DFT results

Task: estimate the B3LYP-D4/C-PCM with 12 explicit outer waters result for the [RuO(H2O)5]2+ cation in aqueous media (octahedral, triplet).
Answer: mean Ru=O distance 1.746 Å, mean Ru–O(water) bond distance 2.106 Å, average number of HBs donated to the outer solvating waters 10 and average number of solute–outer water hydrogen bonds with the solute as acceptor 1.3

Task: estimate the CCSD(T)//PBE0-D3(BJ) result for the gas-phase reaction TaMe5 + NH3 → TaMe4(NH2) + CH4 (remark: not checked against measurements).
Answer: enthalpy of reaction at 298 K -114.7 kJ mol⁻¹

Task: estimate the r²SCAN+rVV10 result for the removal of one surface atom as HfF4(g) on F-bearing a-HfO2 + 1.7 HF(ads)/nm² in a rearranged geometry (1.20 nm² cell) (remark: not checked against measurements; a rebuilt layer, which a real surface needn't reach; an upper bound; one patch of a glass that a learned potential made).
Answer: ΔE_rem (minimum over sites found, any ligands supplied by the surface) 4.25 eV

Q: What does PBE0-D3(BJ) on r²SCAN+rVV10 geometries give for the reaction P-O + H2O → P-OH + H-O of one molecule with one P-O bond in BPSG with an atomic ratio B:P:Si = 3:2:14 (modeled as Si28B6P4O75) (at one 1.57 Å bond picked for a low transition state, with the attacked P bonded to 4 O, and the leaving O to 1 P and 1 Si at an angle of 128° to the bond) (remark: not checked against measurements; the glass is a bond-switching model)?
A: The reactant complex energy with respect to the isolated molecule and the empty glass is -0.46 eV.

Q: What does r²SCAN give for an O atom (bonded to 2 In and 2 Zn; 2.89 Å from the defect) at interstitial H (charge -1; as a hydroxyl; nearest metals Zn at 2.3 Å, Zn at 2.5 Å, Zn at 2.6 Å, In at 2.9 Å and Zn at 2.9 Å) in amorphous InGaZnO_x (In/Ga/Zn molar ratio 1/1/2) (remark: not checked against measurements; a learned potential made the glass; it may ionize in a larger cell; metals trap two of the electrons, and in HSE06 such forms are almost never as stable as charge +1; includes a lasting rearrangement of the glass; without the cell's charged background, about 0.2 eV higher per unit of positive charge; with the core hole its sign may differ)?
A: The initial-state chemical shift of the O 1s binding energy from its mean in the defect-free film is -0.06 eV and the initial-state O 1s core-level binding energy shift relative to the same atom in the defect-free structure is 0.10 eV.

Task: estimate the rev-vdW-DF2//r²SCAN+rVV10 result for hexafluoroacetylacetone (enol) adsorbed on bare amorphous InGaZnO4 (coverage 0.86 per nm², intact) (remark: not checked against measurements; one small patch, and a learned potential made the glass; at best metastable, as a reacted form is lower in r2SCAN+rVV10; a bond of the surface opens).
Answer: adsorbate binding energy Eb (more negative = stronger binding) -1.68 eV

Task: estimate the PBEsol + Boltzmann transport result for Pmmn Cu3Al(100) roughened by 0.5 monolayer of its own atoms on random lattice sites (mean of 2 samples, 92 Å² surface cell, with the a axis shorter than b) (remark: the same calculation in r2SCAN missed its lab check on pure metals).
Answer: surface diffuseness 1 − p (0 = fully specular) 0.687, (ρ_film − ρ0)·t/2 for a thick film with two identical surfaces, averaged over current directions 11.09 μΩ cm nm, thickness-normalized surface resistivity contribution, Δρ·t per surface, thick film, [001] current direction 10.39 μΩ cm nm and thickness-normalized surface resistivity contribution, Δρ·t per surface, thick film, [010] current direction 11.79 μΩ cm nm

Task: estimate the r²SCAN+rVV10 result for a 2-atom Sb cluster on bare α-Al2O3(0001) (lowest form found, unreacted with the surface) (remark: this method missed its lab check; the flat form isn't level).
Answer: cluster binding energy per atom vs. separated adatoms on the surface (positive = bound) 1.02 eV, ΔE for detaching one adatom to infinite separation on the surface 2.04 eV and mean adsorption energy per atom relative to free atoms (positive = exothermic) 2.12 eV

Task: estimate the GGA-PBEsol result for wurtzite AlN with Sr on 12.5% of the cation sites and Si on 12.5% of the cation sites (stress-free, one quasi-random Al36Sr6Si6N48 cell, single domain) (remark: not checked against measurements).
Answer: elastic stiffness C11 287 GPa, elastic stiffness C12 125 GPa, elastic stiffness C13 99 GPa, elastic stiffness C33 301 GPa and elastic stiffness C44 84 GPa

Q: What does LAK on r²SCAN geometries give for an In atom (neighbours O at 2.01, 2.11, 2.14, 2.16, 2.29 and 2.45 Å; nearest metal Ga at 3.10 Å; 2.45 Å from the defect) at an O vacancy (charge +2; the missing O was bonded to 1 In and 2 Ga; nearest metals Ga at 1.9 Å, In at 2.5 Å, Ga at 2.7 Å, In at 3.4 Å and Ga at 3.5 Å) in indium gallium oxide (amorphous, 1 In per 1 Ga) (remark: such values missed their lab check, which had only other elements; a learned potential made the glass; includes a lasting rearrangement of the glass; the sign means little, as η is near 1)?
A: The C_Q(¹¹⁵In) is 287 MHz and the EFG asymmetry parameter η is 0.98.

Task: estimate the HSE06 result for substitutional bismuth on the tantalum site in B-tantala.
Answer: nearest-neighbour distance dNN of Bi (neighbour: O), charge +2 1.97 Å, off-center displacement of Bi (charge state +2) 0.27 Å, nearest-neighbour distance dNN of Bi (neighbour: O), charge +1 2.02 Å, off-center displacement of Bi (charge state +1) 0.16 Å, nearest-neighbour distance dNN of Bi (neighbour: O), charge 0 1.98 Å and off-center displacement of Bi (charge state 0) 0.04 Å

Q: What does HSE06 on r²SCAN+rVV10 geometries give for polar orthorhombic (Pca21) Hf0.5Zr0.5O2 with Sc on 6.25% of the cation sites and compensating vacancies on 1.56% of the O sites (clamped to the polar phase's (001) plane at 0% biaxial strain, in its own lowest orientation, one quasi-random Hf15Zr15Sc2O63 cell) (remark: not checked against measurements)?
A: The energy referenced to the polar Pca21 film is 0.0 meV per formula unit.

Task: estimate the GGA-PBEsol result for a (001) superlattice of rock-salt MgO and BeO (1 and 1 cation planes in turn, stress-free, space group P21, pseudocubic axes a ≤ b, single domain at 0 K and fixed strain) (remark: not checked against measurements; the rock-salt cell is probably only metastable; r2SCAN+rVV10 misses the rise in permittivity seen in real (Be,Mg)O films).
Answer: ⟨εs⟩ 7.95, out-of-plane static dielectric constant 7.64, static εr (E ∥ a) 8.51, εb(0) 7.68 and c-axis static κ 7.66

Q: What does scalar-relativistic r²SCAN give for an isolated neutral Zn–Os atom pair (lowest electronic state found, relative to the separate atoms) (remark: not checked against measurements; lacks spin-orbit coupling, which matters here)?
A: The energy relative to the separated atoms at R = 1.6 Å is 10.43 eV, the energy relative to the separated atoms at R = 1.8 Å is 3.503 eV, the energy relative to the separated atoms at R = 2 Å is 0.414 eV, the energy relative to the separated atoms at R = 2.2 Å is -0.710 eV and the energy relative to the separated atoms at R = 2.4 Å is -0.944 eV.

Q: What does RPBE//rev-vdW-DF2 give for the reaction C6H6* → CHCHCHCHCHCH* on Mo(110)?
A: The intrinsic activation energy of the surface step, from the adsorbed reactant is 1.11 eV and the ETS relative to the gas-phase reactant is 0.17 eV.

Task: estimate the r²SCAN+rVV10//rev-vdW-DF2 result for an adlayer of WCp on Si-terminated tetragonal WSi2(112) (1.66 nm² cell) (remark: not checked against measurements; a forced packing, past saturation).
Answer: adlayer formation energy per adsorbate at 4.8/nm², with bulk W, gaseous CH4 and gaseous H2 as reference states 5.70 eV